Task: estimate the GGA-PBEsol result for tetragonal Au-In-Sn compound Au2InSn (space group P4/mmm).
Answer: enthalpy of formation -0.08 eV/atom

Q: What does GGA-PBEsol give for orthorhombic ordered Sn0.25Ge0.75Se (space group Cmmm)?
A: The enthalpy of formation is -0.32 eV/atom.

Task: estimate the LDA result for TaNbCo6 (space group P4/mmm).
Answer: enthalpy of formation -0.29 eV/atom

Task: estimate the GGA-PBEsol result for rhombohedral Hf2Nb2N3 (hafnium niobium nitride) (space group R3m).
Answer: enthalpy of formation -1.28 eV/atom

Q: What does GGA-PBEsol give for a sheet of TiPbPBr?
A: The enthalpy of formation is -0.64 eV/atom.

Q: What does PBE+D3(BJ) give for trigonal ordered GaSe0.75S0.25 (space group P3m1)?
A: The enthalpy of formation is -0.60 eV/atom.

Q: What does GGA-PBEsol give for tetragonal Mn-Ni-Al compound MnNi3Al2 (space group I4/mmm) (I4/mmm order with 67% unlike pairs)?
A: The enthalpy of formation is -0.48 eV/atom.

Task: estimate the TPSS result for tetragonal Zr4H5 (zirconium hydride) (space group P-42m) (remark: doubtful: it includes the strain energy of another functional's geometry).
Answer: enthalpy of formation -0.52 eV/atom

Task: estimate the GGA-PBE result for trigonal C1 Ge5 Si4 Zr2 (space group P3m1).
Answer: enthalpy of formation 0.28 eV/atom

Task: estimate the GGA-PBE result for a two-dimensional structure of Ge1 Sc2 Se2 Te2 (remark: doubtful: it includes the strain energy of another functional's geometry).
Answer: enthalpy of formation -1.00 eV/atom

Q: What does MACE-MPA-0 (machine-learned potential) give for BaPbZr2O6 (space group I4mm)?
A: The enthalpy of formation is -2.98 eV/atom.

Q: What does LDA give for spinel FeIn2S4 (spins ferromagnetic) (remark: doubtful: it includes the strain energy of another functional's geometry)?
A: The enthalpy of formation is -0.60 eV/atom.